Relaxed structures from a DFT study of Ti substituting for Ru at the coincidence interface of RuAl(110) with Ta-terminated WC-type TaN(0001)

They can include metastable forms and reference structures, such as a clean host or a free molecule. Learned potentials proposed many of the starting structures, and made any amorphous part.

A periodic cell (Al72N60Ru71Ta80Ti), relaxed in r2SCAN with the first 64 atoms held:
284
Lattice="5.9655 8.4365 0 -11.931 8.4365 0 0.6049 -0.4314 24.0188" pbc="T T T"
Ru -0.198 3.877 0.05
Ru 2.674 3.873 0.046
Ru -9.371 7.977 0.029
Ru 2.785 8.096 0.05
Ru 5.657 8.091 0.046
Ru -6.388 12.195 0.029
Ru -3.021 3.96 0.136
Ru -6.536 7.944 0.085
Ru -0.039 8.178 0.136
Ru -3.553 12.163 0.085
Al -7.869 5.762 0.229
Al -4.887 9.981 0.229
Al 1.196 1.733 0.281
Al -4.742 5.963 0.293
Al 4.179 5.951 0.281
Al -1.648 6.105 0.28
Al -1.759 10.181 0.293
Al 1.334 10.323 0.28
Al -1.744 1.773 0.514
Al 1.239 5.992 0.514
Al -7.832 10.123 0.498
Al -4.849 14.341 0.498
N -7.121 5.087 20.329
N -4.138 9.305 20.329
N 0.288 2.91 20.411
N 2.993 4.179 20.408
N -2.124 4.574 20.388
N 0.577 5.854 20.417
N -4.454 6.329 20.361
N -9.497 6.762 20.38
N 3.271 7.128 20.411
N -1.829 7.568 20.38
N -6.803 8.029 20.374
N 5.976 8.397 20.408
N 0.858 8.792 20.388
N -9.223 9.69 20.395
N 3.56 10.072 20.417
N -1.472 10.547 20.361
N -6.514 10.981 20.38
N 1.154 11.786 20.38
N -3.82 12.247 20.374
N -6.24 13.908 20.395
Ta -5.48 4.962 21.841
Ta -7.744 6.663 21.811
Ta -5.074 7.925 21.828
Ta -2.498 9.18 21.841
Ta -4.761 10.881 21.811
Ta -2.091 12.143 21.828
Ta -0.699 1.495 21.908
Ta 2.005 2.802 21.868
Ta -3.192 3.158 21.86
Ta -0.463 4.375 21.855
Ta 2.284 5.713 21.908
Ta -2.798 6.119 21.855
Ta 4.987 7.02 21.868
Ta -0.21 7.376 21.86
Ta -10.173 8.265 21.854
Ta 2.52 8.593 21.855
Ta -7.499 9.578 21.879
Ta 0.185 10.337 21.855
Ta -7.19 12.484 21.854
Ta -4.517 13.796 21.879
Ru -2.602 7.623 24.012
Ru 0.381 11.841 24.012
Al -4.765 3.882 2.258
Al 1.2 3.881 2.347
Ru -6.287 5.942 2.281
Ru -3.246 5.973 2.32
Al -10.754 8.022 2.333
Al -4.77 8.025 2.269
Al -1.763 8.099 2.288
Ru -6.261 10.116 2.333
Ru -3.3 10.157 2.281
Ru -0.266 10.186 2.317
Al -7.747 12.241 2.3
Al -1.793 12.243 2.263
Ru -3.282 14.336 2.335
Ru -0.246 1.735 2.414
Al -1.711 3.863 2.381
Ru -0.29 5.995 2.388
Ru 2.74 5.957 2.408
Al -7.825 8.034 2.361
Al 1.265 8.081 2.392
Al 4.186 8.102 2.361
Ru -9.308 10.168 2.389
Ru 2.691 10.211 2.383
Al -4.835 12.252 2.359
Ru -6.322 14.392 2.39
Ru 2.739 3.849 4.393
Ru -3.316 3.856 4.388
Al -7.757 5.941 4.448
Al -4.777 5.957 4.434
Ru -6.255 8.043 4.402
Ru -9.27 8.052 4.439
Ru -3.267 8.057 4.415
Al -4.767 10.153 4.447
Al -1.786 10.163 4.434
Ru -6.274 12.269 4.433
Ru -3.272 12.261 4.407
Ru -0.302 12.279 4.404
Al -1.781 1.755 4.525
Al 1.19 1.753 4.544
Ru -0.29 3.866 4.48
Al -1.787 5.956 4.513
Al 1.207 5.966 4.52
Al 4.181 5.979 4.544
Ru -0.294 8.06 4.455
Ru 2.69 8.083 4.485
Ru 5.676 8.081 4.466
Al -7.744 10.146 4.46
Al 1.184 10.173 4.5
Al -4.772 14.377 4.466
Al -1.948 3.851 6.444
Al 1.359 3.854 6.395
Al -4.784 3.834 6.535
Al -7.749 8.05 6.483
Al -4.784 8.05 6.522
Al -7.741 12.302 6.546
Al -4.771 12.274 6.489
Al -1.791 12.262 6.527
Ru -6.276 5.932 6.551
Ru -3.299 5.958 6.587
Ru 2.688 5.981 6.629
Al -1.776 8.028 6.564
Al 1.17 8.049 6.61
Al -10.729 8.09 6.563
Al 4.19 8.1 6.573
Ru -9.208 10.175 6.58
Ru -6.259 10.167 6.565
Ru -3.286 10.15 6.551
Ru -0.312 10.153 6.587
Ru 2.669 10.172 6.623
Ru -6.235 14.412 6.587
Ru -3.28 14.38 6.565
Ru -0.29 1.916 6.764
Ru -0.29 5.792 6.78
Ti -0.235 3.855 8.53
Al -4.847 5.936 8.641
Ru -9.171 8.016 8.646
Ru -6.329 8.055 8.624
Al -1.855 10.151 8.644
Ru -6.224 12.285 8.63
Ru -3.342 12.269 8.628
Al 1.377 1.628 8.69
Ru -3.239 3.854 8.726
Ru 2.581 3.882 8.684
Al -7.753 5.891 8.674
Al 4.245 5.984 8.664
Ru -3.312 8.054 8.672
Ru -0.331 8.054 8.749
Ru 2.714 8.099 8.734
Ru 5.68 8.115 8.676
Al -4.798 10.147 8.675
Al 1.175 10.145 8.748
Al -7.733 10.203 8.689
Ru -0.292 12.23 8.676
Al -4.757 14.42 8.693
Al -1.872 1.704 8.781
Al -1.903 6.018 8.783
Al 1.293 6.098 8.815
Al -4.868 8.041 10.517
Al -1.866 12.24 10.516
Al -7.723 12.329 10.518
Al -10.703 8.112 10.55
Al -4.769 12.288 10.742
Ru -0.091 1.97 10.838
Al -4.868 3.665 10.78
Al -1.845 3.905 10.809
Al -1.917 7.902 10.788
Al -7.738 8.061 10.756
Al 1.204 8.114 10.75
Al 4.331 8.233 10.78
Al 1.401 4.046 10.879
Ru -3.577 5.879 10.925
Ru 2.948 6.103 10.929
Ru -0.576 10.075 10.929
Ru -6.388 5.862 10.997
Ru -0.235 5.957 11.015
Ru -3.41 10.096 10.995
Ru -9.16 10.199 10.994
Ru -6.284 10.215 10.98
Ru 2.755 10.169 11.045
Ru -6.168 14.427 10.982
Ru -3.287 14.42 10.989
Ta -0.786 1.466 13.187
Ta 1.925 2.682 13.226
Ta -3.095 3.261 13.228
Ta -0.416 4.424 13.211
Ta -5.36 4.968 13.226
Ta 2.188 5.688 13.227
Ta -2.681 6.219 13.207
Ta -7.785 6.585 13.186
Ta 4.912 6.913 13.214
Ta -0.107 7.473 13.209
Ta -5.108 7.895 13.152
Ta -10.242 8.24 13.165
Ta 2.576 8.643 13.205
Ta -2.372 9.189 13.226
Ta -7.542 9.559 13.185
Ta 0.3 10.441 13.209
Ta -4.807 10.805 13.182
Ta -2.124 12.112 13.153
Ta -7.269 12.469 13.15
Ta -4.563 13.778 13.18
N -6.832 8.012 14.642
N -4.124 9.298 14.648
N -6.551 10.938 14.64
N -3.851 12.23 14.639
N -3.566 15.154 14.644
N 0.26 2.881 14.68
N -4.737 3.387 14.717
N 2.963 4.166 14.658
N -2.067 4.625 14.695
N -7.107 5.078 14.652
N 0.558 5.867 14.687
N -4.414 6.339 14.656
N 3.246 7.099 14.683
N -1.751 7.606 14.708
N 5.947 8.384 14.654
N 0.915 8.843 14.689
N -9.253 9.662 14.657
N 3.548 10.086 14.676
N -1.431 10.557 14.657
N -6.273 13.883 14.65
Ta -0.705 1.499 16.094
Ta 1.981 2.773 16.093
Ta -3.069 3.213 16.105
Ta -0.398 4.459 16.102
Ta -5.442 4.924 16.09
Ta 2.277 5.718 16.104
Ta -2.76 6.181 16.094
Ta -7.835 6.607 16.068
Ta 4.964 6.992 16.09
Ta -0.087 7.433 16.101
Ta -5.142 7.88 16.056
Ta -10.242 8.263 16.068
Ta 2.585 8.678 16.1
Ta -2.46 9.143 16.087
Ta -7.546 9.544 16.073
Ta 0.223 10.399 16.095
Ta -4.853 10.826 16.066
Ta -2.161 12.098 16.057
Ta -7.259 12.482 16.065
Ta -4.564 13.761 16.072
N 0.294 2.909 17.542
N 2.986 4.184 17.535
N -2.083 4.612 17.539
N -7.141 5.06 17.506
N 0.597 5.867 17.544
N -4.456 6.328 17.516
N 3.277 7.128 17.542
N -1.778 7.578 17.531
N -6.837 8.016 17.508
N 5.968 8.403 17.534
N 0.9 8.83 17.537
N -4.158 9.279 17.504
N -9.236 9.675 17.525
N 3.582 10.084 17.542
N -1.473 10.546 17.516
N -6.551 10.955 17.512
N 1.204 11.795 17.533
N -3.855 12.234 17.507
N -6.254 13.893 17.523
N -3.569 15.172 17.513
Ta -7.831 6.615 18.941
Ta -5.144 7.88 18.943
Ta -4.848 10.834 18.94
Ta -2.162 12.099 18.943
Ta -0.701 1.505 18.996
Ta 1.992 2.781 18.978
Ta -3.088 3.193 18.978
Ta -0.405 4.459 18.984
Ta -5.451 4.918 18.955
Ta 2.282 5.723 18.998
Ta -2.779 6.162 18.967
Ta 4.975 6.999 18.977
Ta -0.105 7.412 18.978
Ta -10.228 8.282 18.966
Ta 2.578 8.677 18.983
Ta -2.468 9.137 18.954
Ta -7.534 9.561 18.969
Ta 0.204 10.38 18.967
Ta -7.245 12.501 18.965
Ta -4.552 13.779 18.969

A periodic cell (Al72N60Ru71Ta80Ti), relaxed in r2SCAN with the first 64 atoms held:
284
Lattice="5.9655 8.4365 0 -11.931 8.4365 0 0.6049 -0.4314 24.0188" pbc="T T T"
Ru -0.198 3.877 0.05
Ru 2.674 3.873 0.046
Ru -9.371 7.977 0.029
Ru 2.785 8.096 0.05
Ru 5.657 8.091 0.046
Ru -6.388 12.195 0.029
Ru -3.021 3.96 0.136
Ru -6.536 7.944 0.085
Ru -0.039 8.178 0.136
Ru -3.553 12.163 0.085
Al -7.869 5.762 0.229
Al -4.887 9.981 0.229
Al 1.196 1.733 0.281
Al -4.742 5.963 0.293
Al 4.179 5.951 0.281
Al -1.648 6.105 0.28
Al -1.759 10.181 0.293
Al 1.334 10.323 0.28
Al -1.744 1.773 0.514
Al 1.239 5.992 0.514
Al -7.832 10.123 0.498
Al -4.849 14.341 0.498
N -7.121 5.087 20.329
N -4.138 9.305 20.329
N 0.288 2.91 20.411
N 2.993 4.179 20.408
N -2.124 4.574 20.388
N 0.577 5.854 20.417
N -4.454 6.329 20.361
N -9.497 6.762 20.38
N 3.271 7.128 20.411
N -1.829 7.568 20.38
N -6.803 8.029 20.374
N 5.976 8.397 20.408
N 0.858 8.792 20.388
N -9.223 9.69 20.395
N 3.56 10.072 20.417
N -1.472 10.547 20.361
N -6.514 10.981 20.38
N 1.154 11.786 20.38
N -3.82 12.247 20.374
N -6.24 13.908 20.395
Ta -5.48 4.962 21.841
Ta -7.744 6.663 21.811
Ta -5.074 7.925 21.828
Ta -2.498 9.18 21.841
Ta -4.761 10.881 21.811
Ta -2.091 12.143 21.828
Ta -0.699 1.495 21.908
Ta 2.005 2.802 21.868
Ta -3.192 3.158 21.86
Ta -0.463 4.375 21.855
Ta 2.284 5.713 21.908
Ta -2.798 6.119 21.855
Ta 4.987 7.02 21.868
Ta -0.21 7.376 21.86
Ta -10.173 8.265 21.854
Ta 2.52 8.593 21.855
Ta -7.499 9.578 21.879
Ta 0.185 10.337 21.855
Ta -7.19 12.484 21.854
Ta -4.517 13.796 21.879
Ru -2.602 7.623 24.012
Ru 0.381 11.841 24.012
Al -1.824 12.236 2.23
Al -4.725 3.882 2.277
Al 1.237 3.88 2.326
Ru -6.284 5.93 2.28
Ru -3.241 5.98 2.325
Al -10.759 8.017 2.333
Al -4.784 8.02 2.264
Al -1.748 8.098 2.292
Ru -6.263 10.12 2.334
Ru -3.302 10.141 2.282
Ru -0.262 10.194 2.317
Al -7.772 12.238 2.329
Ru -3.282 14.339 2.334
Ru -0.24 1.739 2.409
Al -1.724 3.864 2.38
Ru -0.285 5.987 2.384
Ru 2.742 5.967 2.409
Al -7.809 8.03 2.363
Al 1.259 8.083 2.397
Al 4.198 8.099 2.356
Ru -9.304 10.159 2.389
Ru 2.696 10.201 2.386
Al -4.831 12.246 2.359
Ru -6.324 14.378 2.39
Ru -0.339 12.27 4.337
Ru -3.264 3.851 4.446
Ru -0.237 3.86 4.418
Al -7.759 5.943 4.448
Al -4.77 5.931 4.438
Ru -9.261 8.045 4.428
Ru -6.242 8.036 4.415
Ru -3.278 8.038 4.412
Al -1.794 10.144 4.44
Ru -6.278 12.263 4.432
Ru -3.274 12.254 4.406
Al 1.202 1.729 4.537
Al -1.771 1.755 4.52
Ru 2.705 3.841 4.455
Al -1.776 5.956 4.517
Al 1.221 5.978 4.513
Al 4.175 5.962 4.54
Ru -0.286 8.069 4.457
Ru 2.703 8.095 4.488
Ru 5.672 8.061 4.462
Al -7.745 10.145 4.462
Al -4.765 10.147 4.45
Al 1.195 10.182 4.503
Al -4.768 14.369 4.462
Al -4.925 3.832 6.356
Al -1.629 3.858 6.438
Al -7.754 8.046 6.483
Al -4.757 8.019 6.537
Al -10.711 8.065 6.548
Al -4.766 12.26 6.489
Al -1.788 12.251 6.516
Ru -0.284 1.736 6.617
Al 1.213 3.852 6.558
Ru -6.278 5.936 6.551
Ru -0.266 5.97 6.628
Ru 2.693 5.971 6.621
Al -1.797 8.023 6.552
Al 1.215 8.089 6.61
Al 4.177 8.091 6.582
Ru -6.252 10.15 6.564
Ru -3.287 10.136 6.558
Ru -0.305 10.146 6.6
Ru -9.211 10.177 6.58
Al -7.735 12.288 6.555
Ru -6.233 14.394 6.581
Ru -3.276 14.364 6.565
Ru -3.288 5.779 6.736
Ru 2.693 10.344 6.77
Ti -3.337 3.84 8.516
Ru -9.178 8.05 8.63
Ru -6.335 8.088 8.636
Al -1.852 10.129 8.649
Ru -6.197 12.271 8.635
Ru -3.313 12.256 8.624
Al 1.272 1.739 8.659
Ru -0.34 3.852 8.713
Ru 2.689 3.873 8.674
Al -7.759 5.907 8.673
Al -4.943 6.046 8.676
Al 4.248 5.96 8.661
Ru -3.28 7.995 8.677
Ru 2.724 8.087 8.732
Ru 5.707 8.053 8.671
Al -4.77 10.125 8.679
Al -7.738 10.217 8.688
Ru -0.172 12.228 8.678
Al -4.729 14.398 8.689
Al -1.666 1.671 8.794
Al -1.701 5.987 8.782
Al 1.226 5.984 8.764
Ru -0.319 8.041 8.752
Al 1.11 10.032 8.809
Al -4.832 8.011 10.53
Al -10.666 8.076 10.533
Al -1.831 12.23 10.501
Al -7.702 12.311 10.533
Al -4.742 12.269 10.743
Al -1.716 3.833 10.801
Al 1.315 3.979 10.758
Al -1.908 7.863 10.801
Al 1.225 8.046 10.757
Al -7.741 8.06 10.756
Al 4.325 8.182 10.766
Ru -0.028 1.819 10.91
Al -4.929 3.619 10.88
Ru -3.5 5.761 10.861
Ru 2.943 6.053 10.911
Ru -0.574 10.043 10.938
Ru -6.362 5.873 10.987
Ru -0.225 5.935 11.044
Ru -3.395 10.074 10.985
Ru -9.144 10.198 10.996
Ru -6.266 10.202 10.985
Ru 2.762 10.155 11.02
Ru -6.152 14.405 10.995
Ru -3.267 14.4 10.978
Ta -2.124 12.112 13.147
Ta -0.802 1.475 13.213
Ta 1.926 2.698 13.213
Ta -3.102 3.269 13.216
Ta -0.408 4.432 13.224
Ta -5.356 4.981 13.236
Ta 2.179 5.692 13.211
Ta -2.697 6.219 13.194
Ta -7.784 6.588 13.188
Ta 4.908 6.913 13.211
Ta -0.117 7.484 13.216
Ta -5.124 7.9 13.16
Ta -10.245 8.258 13.155
Ta 2.573 8.651 13.205
Ta -2.38 9.185 13.225
Ta -7.544 9.564 13.181
Ta 0.296 10.439 13.222
Ta -4.804 10.808 13.184
Ta -7.262 12.476 13.154
Ta -4.556 13.779 13.177
N -6.838 8.016 14.645
N -6.55 10.942 14.641
N -3.85 12.233 14.638
N -6.273 13.888 14.648
N -3.568 15.16 14.64
N 0.26 2.884 14.684
N -4.738 3.392 14.714
N 2.963 4.173 14.653
N -2.072 4.634 14.691
N -7.111 5.08 14.652
N 0.554 5.872 14.688
N -4.419 6.345 14.664
N 3.242 7.106 14.679
N -1.757 7.605 14.708
N 5.945 8.392 14.652
N 0.912 8.845 14.694
N -4.128 9.302 14.651
N -9.257 9.671 14.65
N 3.537 10.091 14.685
N -1.434 10.558 14.659
Ta -0.707 1.503 16.1
Ta 1.979 2.778 16.09
Ta -3.072 3.218 16.104
Ta -0.401 4.463 16.105
Ta -5.445 4.927 16.092
Ta 2.276 5.722 16.1
Ta -2.763 6.185 16.093
Ta -7.838 6.61 16.068
Ta 4.962 6.996 16.088
Ta -0.09 7.435 16.104
Ta -5.146 7.883 16.06
Ta -10.244 8.267 16.064
Ta 2.582 8.681 16.101
Ta -2.462 9.145 16.088
Ta -7.549 9.548 16.072
Ta 0.22 10.401 16.098
Ta -4.854 10.83 16.066
Ta -2.162 12.1 16.056
Ta -7.261 12.486 16.064
Ta -4.565 13.766 16.07
N 0.293 2.911 17.543
N 2.985 4.187 17.534
N -2.086 4.614 17.539
N -7.143 5.062 17.506
N 0.596 5.869 17.544
N -4.457 6.331 17.517
N -9.536 6.739 17.512
N 3.276 7.13 17.542
N -1.781 7.579 17.532
N -6.84 8.019 17.508
N 5.967 8.405 17.534
N 0.898 8.831 17.539
N -4.16 9.281 17.506
N -9.238 9.678 17.523
N 3.579 10.086 17.544
N -1.476 10.548 17.517
N -6.553 10.958 17.512
N 1.203 11.798 17.534
N -3.856 12.237 17.506
N -6.255 13.896 17.522
Ta -7.832 6.617 18.941
Ta -5.145 7.882 18.944
Ta -4.849 10.835 18.94
Ta -2.163 12.1 18.943
Ta -0.702 1.506 18.997
Ta 1.991 2.782 18.977
Ta -3.089 3.195 18.979
Ta -0.406 4.46 18.984
Ta -5.452 4.92 18.956
Ta 2.281 5.724 18.997
Ta -2.78 6.163 18.967
Ta 4.974 7 18.976
Ta -0.106 7.413 18.978
Ta -10.229 8.284 18.965
Ta 2.577 8.678 18.983
Ta -2.469 9.138 18.954
Ta -7.535 9.563 18.969
Ta 0.203 10.381 18.968
Ta -7.246 12.502 18.965
Ta -4.552 13.781 18.968

A periodic cell (Al72N60Ru71Ta80Ti), relaxed in r2SCAN with the first 64 atoms held:
284
Lattice="5.9655 8.4365 0 -11.931 8.4365 0 0.6049 -0.4314 24.0188" pbc="T T T"
Ru -0.198 3.877 0.05
Ru 2.674 3.873 0.046
Ru -9.371 7.977 0.029
Ru 2.785 8.096 0.05
Ru 5.657 8.091 0.046
Ru -6.388 12.195 0.029
Ru -3.021 3.96 0.136
Ru -6.536 7.944 0.085
Ru -0.039 8.178 0.136
Ru -3.553 12.163 0.085
Al -7.869 5.762 0.229
Al -4.887 9.981 0.229
Al 1.196 1.733 0.281
Al -4.742 5.963 0.293
Al 4.179 5.951 0.281
Al -1.648 6.105 0.28
Al -1.759 10.181 0.293
Al 1.334 10.323 0.28
Al -1.744 1.773 0.514
Al 1.239 5.992 0.514
Al -7.832 10.123 0.498
Al -4.849 14.341 0.498
N -7.121 5.087 20.329
N -4.138 9.305 20.329
N 0.288 2.91 20.411
N 2.993 4.179 20.408
N -2.124 4.574 20.388
N 0.577 5.854 20.417
N -4.454 6.329 20.361
N -9.497 6.762 20.38
N 3.271 7.128 20.411
N -1.829 7.568 20.38
N -6.803 8.029 20.374
N 5.976 8.397 20.408
N 0.858 8.792 20.388
N -9.223 9.69 20.395
N 3.56 10.072 20.417
N -1.472 10.547 20.361
N -6.514 10.981 20.38
N 1.154 11.786 20.38
N -3.82 12.247 20.374
N -6.24 13.908 20.395
Ta -5.48 4.962 21.841
Ta -7.744 6.663 21.811
Ta -5.074 7.925 21.828
Ta -2.498 9.18 21.841
Ta -4.761 10.881 21.811
Ta -2.091 12.143 21.828
Ta -0.699 1.495 21.908
Ta 2.005 2.802 21.868
Ta -3.192 3.158 21.86
Ta -0.463 4.375 21.855
Ta 2.284 5.713 21.908
Ta -2.798 6.119 21.855
Ta 4.987 7.02 21.868
Ta -0.21 7.376 21.86
Ta -10.173 8.265 21.854
Ta 2.52 8.593 21.855
Ta -7.499 9.578 21.879
Ta 0.185 10.337 21.855
Ta -7.19 12.484 21.854
Ta -4.517 13.796 21.879
Ru -2.602 7.623 24.012
Ru 0.381 11.841 24.012
Al -4.736 3.886 2.289
Ru -6.279 5.938 2.274
Ru -3.239 5.979 2.313
Al -10.754 8.023 2.331
Al -4.773 8.029 2.268
Al -1.753 8.105 2.289
Ru -6.26 10.125 2.333
Ru -3.297 10.157 2.279
Ru -0.256 10.197 2.316
Al -7.772 12.241 2.331
Al -1.787 12.247 2.268
Ru -3.278 14.342 2.33
Ru -0.242 1.746 2.41
Al -1.714 3.87 2.388
Al 1.213 3.885 2.355
Ru -0.282 5.997 2.381
Ru 2.74 5.965 2.409
Al -7.811 8.037 2.361
Al 1.267 8.088 2.388
Al 4.195 8.103 2.355
Ru -9.308 10.17 2.388
Ru 2.698 10.214 2.384
Al -4.831 12.254 2.36
Ru -6.326 14.387 2.385
Ru -3.259 3.864 4.45
Al -7.742 5.943 4.429
Al -4.764 5.954 4.414
Ru -9.258 8.056 4.431
Ru -6.246 8.052 4.409
Ru -3.265 8.064 4.41
Al -4.759 10.161 4.446
Al -1.779 10.174 4.429
Ru -6.277 12.271 4.431
Ru -3.264 12.267 4.406
Ru -0.281 12.278 4.411
Al -4.778 14.378 4.44
Al -1.773 1.758 4.513
Al 1.198 1.751 4.537
Ru -0.28 3.867 4.481
Ru 2.696 3.856 4.459
Al -1.758 5.976 4.476
Al 1.211 5.977 4.51
Al 4.181 5.969 4.533
Ru -0.277 8.087 4.451
Ru 2.701 8.088 4.479
Ru 5.678 8.075 4.457
Al -7.752 10.159 4.456
Al 1.212 10.194 4.499
Al -4.753 3.85 6.549
Ru -6.261 5.944 6.524
Ru -3.244 5.959 6.537
Al -10.717 8.091 6.547
Al -7.742 8.057 6.489
Al -4.764 8.059 6.53
Al -1.766 8.072 6.548
Ru -3.271 10.161 6.549
Al -4.767 12.27 6.481
Al -1.773 12.275 6.53
Ru -3.292 14.386 6.518
Ru -0.29 1.767 6.619
Al -1.778 3.863 6.612
Al 1.207 3.871 6.574
Ru -0.278 5.976 6.62
Ru 2.695 5.984 6.615
Al 1.204 8.087 6.607
Al 4.19 8.089 6.567
Ru -9.21 10.194 6.581
Ru -6.257 10.163 6.557
Ru -0.285 10.183 6.586
Ru 2.702 10.196 6.63
Al -7.731 12.304 6.552
Ru -6.23 14.412 6.574
Al -4.752 5.969 8.498
Al -7.816 5.923 8.555
Ru -9.181 8.082 8.621
Al -1.825 10.165 8.63
Ru -6.19 12.297 8.626
Ru -3.328 12.279 8.609
Al 1.271 1.778 8.662
Ru -0.258 3.896 8.737
Ru 2.711 3.896 8.669
Al -1.792 5.934 8.743
Al 4.263 5.988 8.658
Ru -6.32 8.018 8.678
Ru -3.257 8.03 8.671
Ru -0.306 8.058 8.745
Ru 2.737 8.107 8.729
Ru 5.693 8.112 8.662
Al -4.778 10.145 8.651
Al -7.711 10.218 8.683
Al 1.191 10.152 8.745
Ru -0.268 12.312 8.738
Al -4.729 14.44 8.675
Al -1.752 1.797 8.763
Ru -3.296 3.862 8.76
Al 1.241 6.009 8.754
Al -10.675 8.128 10.523
Al -4.774 8.172 10.519
Al -1.906 12.183 10.517
Al -7.681 12.346 10.524
Al 1.232 8.091 10.743
Al -4.747 12.294 10.744
Al -4.823 3.55 10.828
Al -1.775 3.902 10.756
Al 1.358 4.014 10.772
Ti -6.278 5.926 10.836
Al -1.884 7.862 10.79
Al -7.815 8.155 10.765
Al 4.361 8.215 10.767
Ru -0.038 1.884 10.918
Ru -3.764 5.863 10.925
Ru 2.975 6.093 10.924
Ru -0.561 10.056 10.925
Ru -0.163 5.96 11.038
Ru -3.37 10.125 10.98
Ru -6.267 10.225 10.984
Ru -9.147 10.254 10.987
Ru -6.113 14.434 10.982
Ru -3.186 14.435 10.968
Ru 2.798 10.145 11.052
Ta -5.137 7.867 13.149
Ta -10.256 8.257 13.148
Ta -7.263 12.469 13.15
Ta -0.804 1.469 13.212
Ta 1.916 2.695 13.215
Ta -3.089 3.253 13.218
Ta -0.418 4.43 13.204
Ta 2.174 5.689 13.207
Ta -2.718 6.205 13.19
Ta -7.817 6.564 13.214
Ta 4.91 6.908 13.211
Ta -0.12 7.474 13.206
Ta 2.574 8.633 13.209
Ta -2.383 9.177 13.219
Ta -7.541 9.563 13.189
Ta 0.289 10.427 13.214
Ta -4.802 10.813 13.179
Ta -2.134 12.116 13.161
Ta -4.555 13.765 13.18
Ta -5.399 4.923 13.277
N 2.961 4.169 14.649
N -6.838 8.006 14.643
N -4.138 9.287 14.639
N -9.256 9.669 14.649
N -6.553 10.936 14.638
N -3.861 12.225 14.646
N -6.272 13.884 14.648
N -3.566 15.159 14.642
N 0.255 2.882 14.681
N -4.74 3.371 14.722
N -2.075 4.622 14.691
N -7.123 5.065 14.677
N 0.551 5.866 14.681
N -4.427 6.331 14.65
N 3.243 7.096 14.681
N -1.764 7.596 14.699
N 5.945 8.385 14.654
N 0.909 8.836 14.694
N 3.538 10.082 14.688
N -1.442 10.545 14.659
Ta -0.708 1.499 16.101
Ta 1.978 2.774 16.089
Ta -3.074 3.21 16.106
Ta -0.404 4.459 16.1
Ta -5.449 4.919 16.1
Ta 2.274 5.717 16.098
Ta -2.766 6.176 16.088
Ta -7.84 6.605 16.078
Ta 4.962 6.991 16.088
Ta -0.094 7.427 16.099
Ta -5.149 7.876 16.058
Ta -10.245 8.265 16.065
Ta 2.58 8.674 16.102
Ta -2.468 9.135 16.082
Ta -7.551 9.543 16.073
Ta 0.216 10.391 16.098
Ta -4.859 10.821 16.065
Ta -2.169 12.09 16.064
Ta -7.263 12.482 16.063
Ta -4.568 13.762 16.073
N 0.292 2.909 17.542
N 2.984 4.184 17.533
N -2.087 4.61 17.537
N -7.144 5.057 17.513
N 0.594 5.865 17.542
N -4.458 6.326 17.517
N 3.275 7.125 17.542
N -1.784 7.573 17.529
N -6.841 8.016 17.51
N 5.967 8.402 17.534
N 0.895 8.825 17.539
N -4.162 9.275 17.503
N -9.239 9.675 17.523
N 3.578 10.082 17.545
N -1.479 10.541 17.517
N -6.555 10.954 17.512
N 1.201 11.791 17.536
N -3.86 12.232 17.508
N -6.256 13.893 17.522
N -3.573 15.173 17.514
Ta -7.833 6.615 18.944
Ta -5.146 7.879 18.943
Ta -4.85 10.832 18.94
Ta -2.164 12.097 18.945
Ta -0.702 1.504 18.997
Ta 1.991 2.781 18.976
Ta -3.089 3.192 18.979
Ta -0.406 4.458 18.983
Ta -5.452 4.917 18.958
Ta 2.28 5.723 18.996
Ta -2.781 6.16 18.966
Ta 4.973 6.998 18.976
Ta -0.107 7.41 18.977
Ta -10.23 8.282 18.965
Ta 2.576 8.676 18.983
Ta -2.47 9.134 18.953
Ta -7.536 9.561 18.97
Ta 0.201 10.377 18.968
Ta -7.247 12.5 18.964
Ta -4.553 13.779 18.969
